Calculated properties

Ag2AlBS4 [I-4], +1.5% biaxial strain in the (001) plane by PBEsol0 → theoretical energy gap 3.8 eV
tetragonal ordered Rb2S0.5Se0.5 [No. 123], +0.5% biaxial strain in the (001) plane by HSE03+SOC (remark: without LO-TO splitting) → highest phonon wavenumber at q = 0 (without LO–TO splitting) 153 1/cm
Tl3SbS3 [R3m] by GLLB-SC → theoretical energy gap 2.8 eV [experiment: band gap = 1.48 eV (direct)]
rhombohedral GaHf2C [No. 166] by hybrid DFT (HSE06) → atomic volume 16 Å^3/atom